Computed values

[DFT-HSE06] 4H-SiC (P6_3mc), aluminum–silicon defect pair (Al_Si–Si_C), 4H polytype, charge 0, spin 1/2, on the quasi-cubic site of C and the quasi-cubic site of Si, about C3v symmetry, nucleus: Si with 4 C at 1.87 to 1.92 Å, 4.73 Å from the atom with the most spin, mean of 3 alike (remark: the isotropic part lacks core polarization): ²⁹Si Fermi contact term = -10.9 MHz, b(²⁹Si) (A∥ = a + 2b) = -2.44 MHz